r²SCAN on HSE06 geometries predicts that an aluminum vacancy complexed with a substitutional zirconium impurity at the aluminum site in w-aluminium nitride (charge 0, spin 1, about Cs symmetry, nucleus: Al with 4 N at 1.87 to 1.89 Å, 1.87 Å from the atom with the most spin, mean of 2 alike, the higher in isotropic coupling's size of 2 such) has a quadrupole coupling constant CQ(²⁷Al) of 2.84 MHz and an atomic spin population (Voronoi partitioning) of -0.002 electrons.